Simulation summary

We ran r2SCAN meta-GGA on CsCrP2S7 (space group C2) and found that its nearest neighbours (P–S) is 2.02 Å, its nearest neighbours (Cr–S) is 2.42 Å and its nearest neighbours (Cs–S) is 3.59 Å.

We ran r2SCAN+rVV10 on PdAuF6 (space group #2) and found that its nearest neighbours (Pd–F) is 1.91 Å and its nearest neighbours (Au–F) is 2.09 Å.